Simulation summary

| Compound | Space group | observed | Method | Remark | Enthalpy of formation [eV per atom] |
|---|---|---|---|---|---|
| Cd2SSe | P-4m2 | - | PET-MAD-S 1.6 (machine-learned potential) | - | -0.79 |
| Zn6SeTe5 | P3m1 | - | PET-OMat-S (machine-learned potential) | - | -0.50 |
| MgCd2PClI2 | Pm | - | MACE-MPA-0 (machine-learned potential) | - | -0.82 |
| W2Mo4C5Si | P3m1 | - | r²SCAN | - | -0.15 |
| ordered Sr0.5Ca0.5Ag | P4/mmm | - | PET-OMAD-S (machine-learned potential) | - | -0.25 |
| Cs3AgTe | P63/m | - | SevenNet-0 (machine-learned potential) | - | -0.68 |
| ZrC (zirconium carbide) | P6/mmm | ZrC (Fm-3m): formation enthalpy -196.65 kJ/mol (298 K) | r²SCAN | - | -0.25 |
| Mn2FeSn | F-43m | - | r²SCAN | - | 0.13 |
| Cd3PbSe4 | R3m | - | PBEsol | - | -0.48 |
| Mo4AlC2As | P-6m2 | - | r²SCAN | - | -0.13 |
| HfTi2Pt4Sb4 | I-42m | - | LDA | doubtful: it includes the strain energy of another functional's geometry | -0.79 |
| Nb6RhPt | Pm-3 | - | r²SCAN | - | -0.40 |